{"compound": "VCa3N3", "space_group": "Cmcm", "system": "Cr_V, 1 in 4", "method": "HSE06", "unit cell dimension a [Å]": 8.478, "length of lattice vector b [Å]": 10.29, "cell length c [Å]": 5.039, "mean dopant-site bond length (CN = 3) [Å]": 1.783, "change in average atomic volume [%]": -0.520}
{"compound": "La6SbBi5", "space_group": "C2/m", "system": "Sn_Bi (site 1 of 3), 1 in 15", "method": "r²SCAN", "unit cell dimension a [Å]": 8.139, "length of lattice vector b [Å]": 14.09, "cell length c [Å]": 8.130, "mean dopant-site bond length (CN = 6) [Å]": 3.298, "change in average atomic volume [%]": -0.109}